Formula & System & Functional & Remark & Lowest principal value of the elastic dipole tensor for q = -3, EF = E_VBM (positive = expansive) [eV] & Intermediate principal value of the force dipole tensor (elastic dipole, positive for dilation of the crystal) in the -3 charge state, EF at the valence band top [eV] & Highest elastic dipole principal value for the defect with charge -3, Fermi level at the top of the valence band (expansion positive) [eV] \\
\hline
m-HfO2 & Ta at the Hf position adjacent to Mg at the Hf position, lowest-energy configuration for each charge state & HSE06 & the pair may not be bound; the supercell may bias an open shell's anisotropy; not checked against measurements & -2.2 & 0.0 & 12.1 \\